collapsed tetragonal Ca122, -0.8% (110) biaxial strain
functional: GGA-PBEsol
density of states N(E) averaged over approximately EF ± 0.2 eV: 0.480 states/eV per atom
elastic strain energy: 1.465 meV/atom
average in-plane normal stress (+ tensile, − compressive): -1.778 GPa